tetragonal AlZn5Ag4 (P4/mmm) / PET-MAD-S 1.6 (machine-learned potential) / G_H: 19.46 GPa / E_Hill: 54.39 GPa / elastic tensor component C11: 129.7 GPa / elastic tensor component C12: 60.75 GPa / elastic tensor component C13: 80.15 GPa / elastic tensor component C33: 95.92 GPa
BaPbHfZrO6 (F-43m) / SevenNet-l3i5 (machine-learned potential) / average volume per atom: 14.9 Å³/atom
tetragonal ZnCoHfSc (P4mm) / r²SCAN+rVV10 / average DOS within approximately ±0.2 eV of the Fermi level: 0.559 states/eV per atom / average Fermi velocity: 3.507 10⁵ m/s / spin polarisation in the vicinity of the Fermi level: 14.89 % / largest on-site spin moment: 1.441 μ_B
B4 MgSe, substitutional C impurity at the Se site (CSe), 1/24 substitution / r²SCAN / a-axis lattice constant: 4.205 Å / c-axis length: 6.746 Å / avg. dopant–NN distance (4 neighbors): 2.284 Å / atomic volume change ΔΩ/Ω_0: -1.792 %
β-TeI, sheet, 2 layers thick / HSE06+D3(BJ) / theoretical energy band gap: 1.59 eV; vs experiment: bulk TeI (β, C2/m): band gap 0.78 eV (single crystal, thermal gap from conductivity, electrical conductivity vs temperature)
V4ZnGeC2 (P-6m2) / r²SCAN / a-axis lattice constant: 2.951 Å / c-axis length: 12.53 Å
tetragonal InFe2Ti (P4/mmm), (1 1 0) surface, film thickness 4.2 Å / PBEsol+DMFT / long-time d-shell moment in the paramagnet (maximum over sites): 1.156 μ_B / highest instantaneous on-site magnetic moment of the d electrons: 2.071 μ_B / quasiparticle mass renormalization: 2.399
β-NaS / LDA / electron effective mass: 0.48 m₀
orthorhombic RbCO (Fmmm) / HSE / volumetric mass density: 3.309 g/cm^3 / mean NN distance: 1.777 Å / mean Rb–neighbor distance (9 nearest neighbors): 3.041 Å
orthorhombic ordered In0.6Ga0.4P (Imm2), neutral Ga-on-P antisite defect (GaP) (site 1 of 3), 30-site supercell / HSE (remark: doubtful: the moment doesn't fit the electron count, so bands are partly filled on this k-mesh) / theoretical largest E_g near the Fermi energy: 0.286 eV / theoretical E_LUMO − E_HOMO: 0.000 eV / M_tot per cell: 1.5 μ_B / largest on-site spin moment: 0.186 μ_B
triclinic SrAs2S4 (P1) / rSCAN / average volume per atom: 26.3 Å³/atom
orthorhombic MoTi2Ge2Si4 (C222), (0 0 1) surface, film thickness 19.6 Å / mBEEF / average DOS within approximately ±0.2 eV of the Fermi level: 0.528 states/eV per atom